With HSE06 ΔSCF on r2SCAN geometries, we obtain for the O atom (of those within 4 Å) whose 1s level changes most at an O vacancy holding one H (charge +1) in a-InGaZnO (In:Ga:Zn = 2:3:1) (remark: not checked against measurements; a learned potential made the glass; some sites include a lasting rearrangement of the glass) a scatter (1σ) of the core-level O 1s binding-energy shift (over 24 sites) of 0.37 eV.
With LAK ΔSCF on r2SCAN geometries, we obtain for a hydroxyl's O at an O vacancy holding two H (charge +2) in non-crystalline Ga-Zn oxide of metal composition Ga:Zn = 1:2 (remark: a learned potential made the glass; some sites include a lasting rearrangement of the glass) a scatter (1σ) of the core-level O 1s binding-energy shift (over 7 sites) of 0.56 eV.